{"compound": "DB_In (back bonds to 2 As + 1 O) near the Al2O3/InAs interface on the In-terminated (001) face of InAs", "system": "0.7 Å into the InAs from interface 2, the lower cation-terminated (001) face of InAs against Al2O3, total charge +1, reaction: In-H → bare In + H in a nearby bond", "method": "r2SCAN", "remark": "one path at one site in one model; may include a change elsewhere in the stack; not checked against measurements", "transition-state energy relative to the neutral passivated site and a hole at the valence-band top of InAs [eV]": 0.77, "E_fin relative to the neutral passivated site and a separate hole at the InAs VBM [eV]": -0.27}